First-principles data

We ran r2SCAN on HSE06 geometries on the (B_C + F_i) complex in 4H-SiC (space group P6_3mc, #186) (4H polytype, charge +1, spin 1/2, on the quasi-cubic site of C, about Cs symmetry, nucleus: C with 4 Si at 1.87 to 1.92 Å, 3.15 Å from the atom with the most spin, mean of 2 alike) (remark: in a test radical the isotropic part was over 25% off the all-electron value) and found that its isotropic HFCC for ¹³C is 5.97 MHz and its anisotropic ¹³C HFC A_aniso (A∥ = A_iso + 2A_aniso) is 3.90 MHz. We ran HSE06 on the (Vac_C + Vac_C) complex in cubic diamond (C) (charge +1, spin 1/2, about Cs symmetry, nucleus: C with 4 C at 1.54 to 1.57 Å, 2.44 Å from the atom with the most spin, mean of 2 alike) (remark: may be spin-contaminated) and found that its isotropic HFCC for ¹³C is 20.7 MHz, its anisotropic ¹³C HFC A_aniso (A∥ = A_iso + 2A_aniso) is 2.91 MHz, its net unpaired spin inside the atomic Voronoi polyhedron is 0.023 electrons, its N_s↑ − N_s↓ in the atom's PAW sphere is 0.003 electrons and its site-projected net spin of p character (PAW sphere) is 0.014 electrons.